Computed values

C14H8CuN6O2 [P-1] was studied in r²SCAN+rVV10 shifted to the HSE06 gap, where its n(589 nm) at 46° from the a axis equals 1.56, its n (λ = 589 nm, E at 24° to c) equals 2.18 and its RI at 589 nm (vibration direction 39° from b) equals 2.37.
C₄H₁₂O₃Si [P2₁/c] was studied in r²SCAN+rVV10 shifted to the HSE06 gap, where its b-axis refractive index at 589 nm equals 1.56, its n(589 nm) at 27° from the a axis equals 1.57 and its n (λ = 589 nm, E at 18° to c) equals 1.59.
Within r²SCAN+U shifted to the HSE06 gap, MnTi2NbO8 [Cmmm] is found to have a refractive index n along [100] at λ = 589 nm of 2.36, a b-axis refractive index at 589 nm of 2.40 and a refractive index nc at 589 nm of 2.64.
Be(BH₄)₂ [C2/c] was studied in r²SCAN+rVV10 shifted to the HSE06 gap, where its RI at 589 nm (almost normal to the bc plane) equals 1.60, its b-axis refractive index at 589 nm equals 1.66 and its n (λ = 589 nm, E at 3° to c) equals 1.70.
Within r²SCAN shifted to the HSE06 gap, BiGa₃(BO₃)₄ [R32] is found to have a n(E ⊥ c) at 589 nm of 1.95 and a refractive index nc at 589 nm of 1.87.
VCrGa [I4mm] was studied in r²SCAN shifted to the HSE06 gap, where its n(E ⊥ c) at 589 nm equals 6.12 and its refractive index nc at 589 nm equals 5.39.
Nd₄Zr₃TiO₁₄ [R3̄m] was studied in r²SCAN shifted to the HSE06 gap, where its n(E ⊥ c) at 589 nm equals 2.09 and its refractive index nc at 589 nm equals 2.11.
Within r²SCAN+rVV10 shifted to the HSE06 gap, Na₂Sc₂PaSe₆ [C2/m] is found to have a refractive index along c* at a wavelength of 589 nm of 2.28, a b-axis refractive index at 589 nm of 2.49 and a refractive index n along [100] at λ = 589 nm of 2.54.